Computed values

Calculations on Al1 Cu1 Hf1 [Imma, #74] with r2SCAN yield a ratio of the density of states at the Fermi level to its mean on the fuller side of 0.85 and a mean density of states on the fuller side of 0.65 per eV per atom.
Calculations on Lu2Os3Al [P63/mmc] with r2SCAN yield a ratio of the density of states at the Fermi level to its mean on the fuller side of 1.30 and a mean density of states on the fuller side of 0.71 per eV per atom.